First-principles data

Crystal & Symmetry & Case & Functional & Remark & Result \\
\hline
tetragonal In5Rh & I4/mcm, no. 140 & substitutional Pb on the In site (Pb_In) (10-fold site), substituted fraction x = 1/20 & DFT-PBEsol & - & substitution energy 0.53 eV \\
rhombohedral Ca3Pd2 & R-3, no. 148 & - & r²SCAN+D3(BJ) & - & density of states within about 0.4 eV of the Fermi level 0.405 states/eV per atom \\
Br6GeTlY & - & (11-20) film, slab thickness of about 14 Å, surface indexed in the ordered cell & DFT-PBEsol & - & lattice constant a 6.994 Å; lattice constant b 12.44 Å; mean distance to the nearest neighbour 2.727 Å; height between the outermost atoms 13.54 Å \\
triclinic OsP12Ru2 & P1, no. 1 & - & DFT-PBEsol & doubtful & hole mass (harmonic mean over directions) 0.545 m_e \\
tetragonal SnZr2 & I4/mmm, no. 139 & - & DFT-HSE06 & - & density of states within about 0.2 eV of the Fermi level 0.371 states/eV per atom; mean Fermi velocity 3.428 10⁵ m/s \\
orthorhombic AgIn2Sr & Cmcm, no. 63 & neutral Ag vacancy defect (Vac_Ag), 32-atom cell, chemical potentials of the pure elements & r²SCAN+SOC & doubtful: it includes the strain energy of another functional's geometry & formation energy 0.95 eV \\
α-FeSi2 & - & substitutional Nb on the Si site (Nb_Si), substituted fraction x = 1/16 & mBEEF & - & density of states within about 0.4 eV of the Fermi level 0.384 states/eV per atom \\
tetragonal AuZr3 & P4/mmm, no. 123 & (110) surface plane, 6.8 Å thick & PET-OMAD-S (machine-learned potential) & - & surface energy 1.51 J/m2 \\
Cu2Mg4Y3 & - & (001) film, thickness ≈ 8 Å, indices referred to the ordered cell, La substituted for the outermost Y & BEEF-vdW & doubtful & density of states within about 0.2 eV of the Fermi level 0.776 states/eV per atom \\
tetragonal AgAu2In & I-4m2, no. 119 & (100) surface plane, 10.2 Å thick & PET-OMAD-S (machine-learned potential) & - & surface energy 1.03 J/m2 \\
hexagonal CrIr3 & P6_3/mmc, no. 194 & - & DFT (LDA) & - & theoretical band gap 0.00 eV \\
Y4AsSe3 & Pm-3m & La substituting for Y (next to 2 As and 4 Se), 1 in 16 & DFT-r2SCAN & doubtful: it includes the strain energy of another functional's geometry & substitution energy -0.15 eV \\
tetragonal CrNi4 & I4/m, no. 87 & - & DFT-r2SCAN & - & lattice constant a 5.520 Å; lattice constant c 3.440 Å; density 9.086 g/cm³; mean distance to the nearest neighbour 2.438 Å; shortest distance between two atoms 2.437 Å \\
monoclinic CGeSi7Sn & Cm, no. 8 & - & mBEEF & - & theoretical band gap 0.00 eV \\
tetragonal CrIr5PdRh & P4/mmm, no. 123 & - & PET-OMat-S (machine-learned potential) & - & volume 14.1 Å³/atom \\
Au6Ag5Sn & C2/m & - & DFT-r2SCAN & - & shortest distance between two atoms 2.884 Å \\